PBEsol on rescaled r2SCAN geometries run on zirconium diboride (P6/mmm), V_B–F complex, F coordinated by 3 Zr and 4 B (remark: not checked against measurements) finished: binding energy of interstitial fluorine to the vacancy excluding ZPE (positive for attraction) = 3.39 eV, zero-point-corrected vacancy binding energy E_bind of interstitial F (ZPE from r2SCAN, positive when binding is favorable) = 3.39 eV